DFT results

At the r²SCAN+rVV10 level, Br$_2$Ca$_3$Cu$_2$O$_4$ (I4/mmm) shows a density of states within about 0.4 eV of the Fermi level of 0.140 states/eV per atom. At the hybrid DFT (HSE06) level, In$_2$Pt$_5$Rh (Pbam) shows a density of states within about 0.4 eV of the Fermi level of 0.592 states/eV per atom. According to rev-vdW-DF2, the point defect V$_\text{In}^{0}$ in InSn$_3$Te$_4$ (P4/mmm) (supercell size: 32 atoms) has a density of states within about 0.4 eV of the Fermi level of 0.273 states/eV per atom. According to HISS, MoV$_5$ (Cmmm) (remark: doubtful: it relaxed to a cell whose proportions differ from the given one's by over 8%) has a density of states within about 0.4 eV of the Fermi level of 0.724 states/eV per atom. According to hybrid DFT (HSE06), the point defect V$_\text{Ca}^{0}$ in CaInMg (Pnma) (supercell size: 24 atoms) has a density of states within about 0.4 eV of the Fermi level of 0.513 states/eV per atom. At the DFT (PBEsol) level, the point defect P$_\text{N}$ (next to 3 Hf and 3 Zr) in C$_3$Hf$_3$NZr (Cm) (1 in every 6 substituted) (remark: doubtful: it relaxed to a cell whose proportions differ from the given one's by over 8%) shows a density of states within about 0.4 eV of the Fermi level of 0.172 states/eV per atom. At the GAM level, the point defect Al$_\text{Mo}$ in A15 GeMo$_3$ (Pm-3n) (1 in every 24 substituted) shows a density of states within about 0.4 eV of the Fermi level of 0.522 states/eV per atom. At the v2-sregTM level, Fe2RuNi2Cu (C2) shows a density of states within about 0.4 eV of the Fermi level of 1.029 states/eV per atom, a spin polarisation near the Fermi level of -4.39 % and a largest spin moment on one atom of 2.526 μB.